According to r²SCAN+rVV10, Pd (111) in contact with BeAl$_2$O$_4$ (101) (remark: this method failed a lab check: a work of adhesion's change between two substrates) has a work of separation of 1.17 J m⁻², an adhesion work (no more than twice the surface energy of the metal) of 1.17 J m⁻² and a Young's contact angle of 112 deg.
According to r²SCAN+rVV10, a film of rhombohedral Sr$_3$P$_2$O$_8$ (0001) on orthorhombic LaGaO$_3$ (110) has a work of separation of 1.23 J m⁻², a shortest interatomic distance across the interface of 2.44 Å and an interfacial dipole shift of -1.32 eV.
At the r²SCAN+rVV10 level, a film of rhombohedral CuRhO$_2$ (01-12) on tetragonal Cu$_2$ZnSiTe$_4$ (001) shows a work of separation of 1.00 J m⁻², a shortest interatomic distance across the interface of 1.97 Å and an interfacial dipole shift of 0.47 eV.
According to r²SCAN+rVV10, Pnma Sr2Si(100) on F-43m CdTe(110) has a work of separation of 1.18 J m⁻², a shortest interatomic distance across the interface of 2.51 Å and an interfacial dipole shift of -1.90 eV.
According to r²SCAN+rVV10, a film of tetragonal Nb$_5$Te$_4$ (100) on monoclinic AlGa$_3$N$_4$ (010) [wurtzite (11-20)] (remark: this method failed a lab check: work of separation) has a work of separation of 0.22 J m⁻².
At the r²SCAN+rVV10 level, P4/mmm TiAl(110) on P-4m2 AlGaAs2(001) [zincblende (100)] (remark: this method failed a lab check: work of separation) shows a work of separation of 2.10 J m⁻².
At the r²SCAN+rVV10 level, a film of cubic Ag (100) on orthorhombic CaSc$_2$O$_4$ (001) (remark: this method failed a lab check: work of separation) shows a work of separation of 1.01 J m⁻².
At the r²SCAN+rVV10 level, Pd (001) in contact with quartz-type SiO$_2$ (0001) (remark: this method failed a lab check: a work of adhesion's change between two substrates) shows a work of separation of 0.41 J m⁻², an adhesion work (no more than twice the surface energy of the metal) of 0.41 J m⁻² and a Young's contact angle of 143 deg.
According to r²SCAN+rVV10, a film of cubic HfB$_{12}$ (111) on orthorhombic MoO$_3$ (100) (remark: this method failed a lab check: work of separation) has a work of separation of 1.53 J m⁻².
According to r²SCAN+rVV10, a film of tetragonal Ti$_2$N (210) on cubic AlAs (110) (remark: this method failed a lab check: work of separation) has a work of separation of 2.41 J m⁻².
According to r²SCAN+rVV10, a film of orthorhombic YGe$_3$ (010) on orthorhombic ZnSb (100) (remark: this method failed a lab check: work of separation) has a work of separation of 1.35 J m⁻².
According to r²SCAN+rVV10, Pd(111) on SrO(110) (rock salt structure) (remark: this method failed a lab check: a work of adhesion's change between two substrates) has a work of separation of 1.56 J m⁻², an adhesion work (no more than twice the surface energy of the metal) of 1.56 J m⁻² and a Young's contact angle of 100 deg.
According to r²SCAN+rVV10, P21/c Ba3As14(010) on Amm2 BaTiO3(010) has a work of separation of 0.29 J m⁻², a shortest interatomic distance across the interface of 1.78 Å and an interfacial dipole shift of 0.51 eV.
According to r²SCAN+rVV10, a film of hexagonal Ti$_2$AlC (0001) on cubic CdSe (110) (remark: this method failed a lab check: work of separation) has a work of separation of 2.68 J m⁻².
At the r²SCAN+rVV10 level, Fm-3m Mg2Sn(111) on P-4m2 InGaAs2(100) [zincblende (110)] shows a work of separation of 0.77 J m⁻², a shortest interatomic distance across the interface of 2.55 Å and an interfacial dipole shift of -1.16 eV.
According to r²SCAN+rVV10, P63/mmc NbSe2(0001) on R-3m RbSmS2(10-14) (remark: this method failed a lab check: work of separation) has a work of separation of 0.41 J m⁻².